First-principles data

formula	symmetry	case	expt.	theory	remark	result
Co3Ni2Cu2	R3m	-	-	PET-OMat-S (machine-learned potential)	-	bulk modulus 177 GPa
Ag2InF5	Cmcm	-0.5% isotropic strain within the (010) plane	-	DFT (LDA)	-	calculated smallest direct gap 0.997 eV
Ti4N3	I4/mmm	at p = 10 GPa	-	LAK	-	volume 11 Å³/atom
Mn3GeSn2	P6/mmm	ferromagnetic	-	RPA@PBEsol	doubtful: it includes the strain energy of another functional's geometry	formation energy -0.1 eV/atom
NbCo2	P63/mmc	-	-	optB88-vdW	-	density of states within about 0.4 eV of the Fermi level 1.509 states/eV per atom; spin polarisation near the Fermi level -0.29 %; largest spin moment on one atom 0.031 μB
MnAg2	C2/m	+1.5% (010) biaxial strain, out-of-plane dimension fixed	-	PET-OMat-S (machine-learned potential)	-	energy relative to the unstrained cell 4.357 meV/atom; mean in-plane stress, positive in tension 2.621 GPa
ordered Ba0.8Sr0.2O	I4/m	-	-	SCAN+rVV10	-	hole mass (harmonic mean over directions) 0.976 m_e
phenanthrene (C14H10)	-	at p = 2 GPa	-	rVV10	doubtful: the cell isn't fully relaxed	lowest optical phonon at the zone centre (negative if imaginary) 45.38 cm⁻¹
21R-SiC	-	-	a = 3.08, c = 52.89 Å (21R); SiC (phase not stated): density = 3.21 g/cm³ (pore-free)	DFT-r2SCAN	-	lattice constant a 3.078 Å; lattice constant c 52.85 Å; density 3.224 g/cm³; mean distance to the nearest neighbour 1.885 Å; shortest distance from C to its first shell of neighbours 1.884 Å; longest distance from C to its first shell of neighbours 1.893 Å
Ta2MoPt	P4/mmm	-	-	GAM	-	formation energy -0.3 eV/atom
MgHgPb2P4	I-4	-	-	DFT-HSE06	-	calculated smallest direct gap 0.347 eV; hole mass (harmonic mean over directions) 0.084 m_e
Sc2ZrTiCo4	P4/mmm	+2.4% isotropic strain within the (100) plane	-	BEEF-vdW	-	density of states within about 0.2 eV of the Fermi level 0.498 states/eV per atom; spin polarisation near the Fermi level 54.33 %; largest spin moment on one atom 0.940 μB